DFT results

hexagonal SmZnTl (P63/mmc)
functional: DFT-r2SCAN
5d orbital population per Sm atom (occupied states): 2.3
centre of gravity of the occupied Sm 5d states with respect to the Fermi energy: -1.96 eV
3d orbital population per Zn atom (occupied states): 10
centre of gravity of the occupied Zn 3d states with respect to the Fermi energy: -7.45 eV
6s orbital population per Tl atom (occupied states): 1.4
centre of gravity of the occupied Tl 6s states with respect to the Fermi energy: -7.21 eV